crystal & symmetry & system & theory & remark & result \\
\hline
orthorhombic HfTiN & No. 31 & (100)-oriented surface, 4.7 Å thick film & PBE & - & mean distance to the nearest neighbour 2.026 Å; distance between the film's outermost nuclei 3.094 Å; shortest distance between two atoms 1.936 Å \\
trigonal GaAl$_2$P$_3$ & No. 156 & silicon-on-phosphorus substitution (next to 1 Al and 3 Ga), Si doping level: 8.33% & HSE06 & doubtful & net spin moment of the cell 0.000 μB; largest spin moment on one atom 0.000 μB \\
orthorhombic W$_2$GeSi$_3$ & No. 38 & (010)-oriented surface, 9.1 Å thick film & AM05 & doubtful & density of states within about 0.2 eV of the Fermi level 0.485 states/eV per atom \\
monoclinic Na$_4$SiGeS$_6$ & No. 8 & - & PBEsol+D3(BJ) & - & mean electron mass 1.40 m_e \\
tetragonal Ti$_2$Mo$_2$CN & No. 119 & (100)-oriented surface, 8.5 Å thick film & RPBE & - & density of states within about 0.2 eV of the Fermi level 0.747 states/eV per atom \\
trigonal Mg$_2$H$_2$O$_3$ & No. 164 & sheet, 3 layers thick & LDA & - & ionization energy 3.86 eV \\
monoclinic GaAl$_2$N$_3$ & No. 8 & lead-on-aluminum substitution (site 4 of 4), 1 out of 12 & PBEsol & - & net spin moment of the cell 0.924 μB; largest spin moment on one atom 0.152 μB \\
cubic AgAl$_5$S$_8$ & No. 216 & neutral aluminum-site vacancy (6-fold site), 28-atom simulation cell, with respect to the elemental phases & vdW-DF-cx & doubtful: it includes the strain energy of another functional's geometry & defect formation energy 5.17 eV \\
monoclinic Mo$_2$RuIrO$_8$ & No. 10 & - & MACE-MPA-0 (machine-learned potential) & doubtful: it relaxed to a cell whose proportions differ from the given one's by over 8% & shear modulus (Hill average) 70.23 GPa; Young's modulus (Hill average) 190.4 GPa; highest zone-centre vibration of the computed cell 525.0 cm⁻¹; energy of mixing from Ru3IrO8 and Mo3IrO8 in the P2/m structure 51.19 meV/atom; Poisson's ratio (Hill average) 0.356; longitudinal speed of sound in a polycrystal 6.542 km/s \\
tetragonal SnGeO$_4$ & No. 113 & indium-on-tin substitution, 1 out of 4 & r2SCAN & - & lattice constant a 4.609 Å; lattice constant c 6.130 Å; mean distance from the doped site to its 6 nearest neighbours 2.119 Å; change in volume per atom 1.364 % \\
Al5GaP2As3Sb & Cm & - & SCAN & doubtful: it includes the strain energy of another functional's geometry & energy of mixing from Ga6P2As3Sb and Al6P2As3Sb in the Cm structure 11.35 meV/atom \\
rhombohedral K$_4$BePAs & No. 160 & (11$\bar{2}$0)-oriented surface, 14.2 Å thick film & RPBE+D3 & - & electron affinity 2.17 eV \\